Calculated properties

## YZr4Ru5 (space group P4/mmm), (110) surface plane, t_film = 4.6 Å
BEEF-vdW results
remark: doubtful: it includes the strain energy of another functional's geometry
γ_surf: 1.92 J/m^2

## ordered GaP0.8Sb0.2 (space group I-4)
r2SCAN+D3(BJ) results
remark: doubtful: it includes the strain energy of another functional's geometry
E_f: -0.43 eV atom⁻¹

## Y2ZnIn (space group Fm-3m)
TM results
electronic DOS in a window of about ±0.2 eV centered on the Fermi energy: 0.690 states/eV per atom
average Fermi velocity: 3.403 10⁵ m/s

## CaLa6Te8 (space group I4/mmm), Ca_i^{×}, 30-atom supercell, elemental reference states
mBEEF results
remark: doubtful: it includes the strain energy of another functional's geometry
E_form: -1.12 eV

## chalcopyrite CdGeAs2 (space group I-42d)
HSEsol results
calculated maximum gap around the Fermi energy: 0.339 eV
calculated energy gap between occupied and unoccupied states: 0.339 eV
experiment: band gap 0.53 eV (chalcopyrite, 298 K)

## Ir3Rh5 (space group P4/mmm), (110) surface plane, t_film = 5.7 Å
r2SCAN results
γ_surf: 2.83 J/m^2

## ZrPtSSe3 (space group Pm), two-dimensional structure, number of layers: 1
rVV10 results
remark: doubtful
electron affinity: 4.95 eV

## CsNaHgTe2 (space group I-4m2)
WC results
hole effective mass (harmonic mean over directions): 0.172 mₑ
elastic modulus C11: 41.23 GPa
elastic modulus C12: 11.50 GPa

## Mg6PtAg2 (space group P-3m1), (10-11) surface, 14.7 Å film
r2SCAN results
electronic DOS in a window of about ±0.2 eV centered on the Fermi energy: 0.380 states/eV per atom

## Ba3MgY3Se8 (space group R-3m), Te_Se (6-fold site), 1 of 16 replaced
HSE06 results
electronic DOS in a window of about ±0.4 eV centered on the Fermi energy: 0.201 states/eV per atom

## ordered CdS0.2Se0.8 (space group I-4), Cu_i^{×}, 30-atom supercell, elemental reference states
vdW-DF3-opt1 results
remark: doubtful: it includes the strain energy of another functional's geometry
E_form: 1.71 eV

## CsTlF2 (space group C2/m), (001) surface, 10.8 Å film
HSE12s results
calculated minimum direct energy gap: 4.856 eV

## MoMnInC (space group P-3m1)
r2SCAN results
lattice constant a: 3.068 angstrom
c lattice constant: 13.48 angstrom

## IrCoPbO6 (space group P312), O_i^{×}, periodic cell with 27 atoms
r2SCAN+rVV10 results
remark: doubtful: the cells may be in different spin or electronic states, so their differences needn't come from the stated change
net spin magnetization integrated over the cell: 6.198 μB

## K2LaReN4 (space group I-4)
PBEsol results
lowest optical-branch frequency at the BZ center (negative for an imaginary mode): 22.92 1/cm

## GeNO2 (space group Pm), V_N^{×} (site 1 of 2), periodic cell with 32 atoms
LDA results
net spin magnetization integrated over the cell: 3 μB

## TaZn8 (space group I4/mmm), (100) surface plane, t_film = 16.3 Å
MS-B86bl results
remark: doubtful: it includes the strain energy of another functional's geometry
γ_surf: 0.85 J/m^2

## TiSiC2 (space group R3m)
PBEsol results
remark: doubtful
orientationally averaged electronic relative permittivity εr,∞: 14.20
zero-frequency electronic refractive index (directional average): 3.769

## Hf3Nb3TiC7 (space group Cm), C_i^{×}, 42-atom supercell, elemental reference states
PET-OMAD-S (machine-learned potential) results
E_form: 2.88 eV

## Y5Ge3 (space group P6_3/mcm), Xe_i^{×}, 32-atom supercell, Ge-rich conditions
PET-OMAD-S (machine-learned potential) results
E_form: 3.70 eV

## ordered AlP0.5As0.25Sb0.25 (space group P3m1), (11-20) surface plane, t_film = 10.0 Å
HSE06 results
electron affinity: 3.71 eV

## Pt5NiGeSi2 (space group I-4m2), (100) surface plane, t_film = 3.9 Å
HSE06 results
calculated band gap: 0.00 eV

## cobalt monoselenide, two-dimensional structure
r2SCAN results
lattice constant a: 3.706 angstrom
height difference Δz between the highest and lowest atoms: 3.034 angstrom

## MoCr (space group Pm-3m), (110) surface plane, t_film = 8.4 Å
HSE06 results
work function: 4.77 eV